Calculated properties

amorphous oxide with a metal composition of In:Ga:Zn = 1:3:6, Zn atom (bonded to 4 O; 2.50 Å from the defect) at interstitial H (charge +1; as a hydroxyl; nearest metals Zn at 2.3 Å, Zn at 2.4 Å, Zn at 2.5 Å, Zn at 2.6 Å and In at 2.8 Å) by DFT-r2SCAN (remark: such values missed their lab check; a learned potential made the glass; includes a lasting rearrangement of the glass) -> ⁶⁷Zn quadrupolar coupling constant C_Q -21.2 MHz, quadrupolar asymmetry 0.41
(CH3)3CNH2 adsorbed on PF3-precovered Ru(0001) with 2.9 PF3 per nm², 1.02 nm² surface supercell by RPBE//rev-vdW-DF2 (remark: the same calculation in rev-vdW-DF2 missed its lab check on clean surfaces) -> energy of adsorption (negative = exothermic) -0.30 eV, coverage-induced change in adsorption energy from the clean surface (positive if weaker) 0.01 eV
the reaction SiHCl3* → SiCl3* + H* on Si-terminated NbSi2(10-12) precovered with 16.3 F per nm², 1.53 nm² cell by harmonic transition-state theory on optB88-vdW//rev-vdW-DF2 (remark: the same calculation in rev-vdW-DF2 missed its lab check on clean surfaces' barriers; the surface itself rearranges; the layer has a lower arrangement that the search missed; the barrier may be too high, as the path starts above the reactants' lowest state; the layer rearranges into a higher form than its reference, and a lower one may exist; may include a further rebuilding of the surface; may be too fast, as any rise to the separated fragments isn't counted) -> log10 k_fwd (s⁻¹) at 200 °C -25.6, log10 k_fwd (s⁻¹) at 300 °C -19.1, log10 k_fwd (s⁻¹) at 400 °C -14.5
thermal ALD of Rh on Rh(100) from Rh(C2H4)2(acac), then O3, then H2, doses: 10 Pa for 2 s then 100 Pa for 10 s then 100 Pa for 10 s, with 5 s purges, acac: acetylacetonate by a mean-field microkinetic model on rev-vdW-DF2 (worse than guessing on published processes) (remark: this model missed its lab check; the model has no sink for the precursor's carbon, so any that stays limits growth; saturation is unsure, as dense layers rebuild the surface; self-limited growth) -> net number of Rh atoms deposited per unit area per cycle at 100 °C 1.8 atoms/nm², net number of Rh atoms deposited per unit area per cycle at 200 °C 1.8 atoms/nm², net number of Rh atoms deposited per unit area per cycle at 300 °C 1.4 atoms/nm², net number of Rh atoms deposited per unit area per cycle at 400 °C 1.4 atoms/nm²
bare GaN(10-10), O atom (in OH; bonded to H, and to Ga of the surface) of reacted H2O (split into OH (on Ga) and H (on N)), coverage 1.01 per nm² by r²SCAN ΔSCF on r²SCAN+rVV10 geometries (remark: not checked against measurements; other products may be lower) -> O 1s binding energy shift relative to O bonded to 2 H in gas-phase H2O -4.37 eV, ΔBE_initial(O 1s) vs. O bonded to 2 H in H2O(g) -1.12 eV, core-hole screening part of the O 1s CLS relative to O coordinated to 2 H in an isolated H2O molecule -3.25 eV
3C-SiC [F-43m, no. 216], Mg_C center, off-site Mg (Mg_i-vacancy-like), q = +1, total spin moment 1 μB, carrier scattering not included by HSE06 (partly with r²SCAN force constants) + T-matrix and Boltzmann transport (remark: the same calculation in r2SCAN missed its lab check on dopants that give free carriers; the defect's scattering is probably a little low; leaves out scattering by the defect's spin or reorientation; may not be converged in the phonon mesh; rough, as it's largely extrapolated to long waves; rough, as its electronic state depends on the k-points) -> lattice thermal conductivity at 300 K for a defect concentration of 1 × 10²¹ cm⁻³ 53.3 W/(m K)
amorphous oxide with a metal composition of In:Ga:Zn = 2:3:1, O atom (bonded to 1 In and 2 Ga at 1.86 to 2.10 Å), quenched sample no. 4, free of defects by HSE06 on r²SCAN geometries (remark: such values missed their lab check; a learned potential made the glass) -> ¹⁷O quadrupolar coupling constant C_Q 5.58 MHz
rhombohedral BaTiO3, Bi_Ba center, growth conditions chosen to minimise the dopant's formation energy, chemical potentials of 0 eV (Bi) and -4.71 eV (Ba) referenced to the elements by r²SCAN with HSE06 band edges + a polaron self-interaction correction (remark: not checked against measurements) -> formation energy (charge 0, Fermi level at VBM) 1.07 eV